Computed values

[r²SCAN] MnFe8 [I4/mmm]: bare intraband plasma frequency ħω_p = 4.25 eV, minimum Drude plasma frequency over polarization directions = 4.03 eV, lowest plasmon energy = 15.45 eV, −ε′/ε″ (633 nm) = 0.11, αs (opaque sample) = 38 %, visible light transmittance of a 10 nm film = 19 %
[r2SCAN+rVV10] BaMnSe₂ [P2₁/c, #14]: per-atom electron population of the occupied Ba(5p) states = 6.0, VBM-referenced center of mass of the occupied Ba 5p partial DOS = -12.61 eV, per-atom electron population of the occupied Mn(3d) states = 5.4, VBM-referenced center of mass of the occupied Mn 3d partial DOS = -2.59 eV, per-atom electron population of the occupied Se(4p) states = 5.3, VBM-referenced center of mass of the occupied Se 4p partial DOS = -2.06 eV
[r2SCAN+U] K₂MgCrF₆ [I4/mmm, #139]: E above hull = 34 meV/atom, ρ = 3.27 g/cm3
[r²SCAN] HfZr₂Rh₅ [Pbam, #55]: optical reflectivity R at 450 nm = 50 %, optical reflectivity R at 550 nm = 52 %, optical reflectivity R at 633 nm = 56 %, optical reflectivity R at 650 nm = 57 %
[r²SCAN] CsRu(PO₄)₂ [R3̄, #148]: hole effective mass in the ab plane = 3.2 m0, hole mass parallel to the c-axis = 31 m0
[r²SCAN] LiAg₄F₇ [P1, #1]: electron effective mass me* (17° off the b-axis) = 7.7 m0, electron mass 18° off the ab-plane normal = 23 m0
[r²SCAN] Ni₃Si₂ [Pnma, #62]: atomic volume = 11.5 Å^3/atom
[r2SCAN shifted to the HSE06 gap] CsBe₂(HPO₄)(PO₄) [P1̄, #2]: direct absorption edge (α = 1 μm⁻¹) = 8.94 eV, calculated E_onset − Eg = 1.39 eV, direct absorption edge (α = 10 μm⁻¹) = 9.52 eV, coefficient of direct absorption for 589 nm light = 0.00 per μm, ideal solar cell efficiency η (thickness L = 0.5 μm, direct absorption) = 0.0 %
[r²SCAN] Zn3Al2 [R-3m]: formation energy from the elements = 0.03 eV atom⁻¹
[r²SCAN] RaSi₇N₁₀ [Pc, #7]: atomic volume = 11.9 Å^3/atom
[r²SCAN] CuHfSn2S5 [Cmc21]: per-atom electron population of the occupied Cu(3d) states = 9.6, centre of gravity of the occupied Cu 3d states with respect to the Fermi energy = -2.24 eV, per-atom electron population of the occupied Hf(5d) states = 2.7, per-atom electron population of the occupied Sn(5s) states = 1.8, centre of gravity of the occupied Sn 5s states with respect to the Fermi energy = -5.51 eV, per-atom electron population of the occupied Sn(5p) states = 1.7
[r²SCAN] BaZn2GaSn [I4mm]: minimum Zn–Ga interatomic distance = 2.63 Å, minimum Zn–Sn interatomic distance = 2.77 Å, minimum Ba–Zn interatomic distance = 3.49 Å
[r²SCAN] Cu₂HfIn [P6₃/mmc, #194]: ħω_p = 3.79 eV, root-mean-square Fermi velocity = 5.41 ×10⁵ m/s, product of resistivity and mean free path = 19.3 ×10⁻¹⁶ Ω m², minimum plasma energy ħω_p = 3.58 eV, maximum plasma energy ħω_p = 4.19 eV, resistivity scaling figure of merit ρλ for the best axis = 14.8 ×10⁻¹⁶ Ω m²
[r²SCAN] Ti₄CrC₅ [R3̄m, #166]: atomic volume = 9.8 Å^3/atom
[r²SCAN] CrRhPt₄ [Fddd, #70]: minimum Cr–Pt interatomic distance = 2.73 Å, nearest-neighbour Pt–Pt distance = 2.73 Å, minimum Rh–Pt interatomic distance = 2.73 Å
[r2SCAN with spin–orbit coupling] ThH₂S [Pmmn, #59]: spin splitting ΔEVB = 0.00 meV, valence-band spin-splitting constant = 0.00 eV Å, conduction-band spin splitting = 0.00 meV, SOC-induced spin-splitting parameter α (conduction band) = 0.00 eV Å